Calculated properties

tetragonal BaTiO3 (P4mm), +1% uniaxial strain along [100]
functional: DFT (PBEsol)
energy relative to the unstrained cell: 0.892 meV/atom
uniaxial stress, positive in tension: 2.271 GPa